Computed values

orthorhombic KNaMgZnP$_2$ in Pmm2 by HSE06 => E$_{mix}$ (ref. KNaMg$_2$P$_2$ and KNaZn$_2$P$_2$, both P4mm) -5.334 meV/atom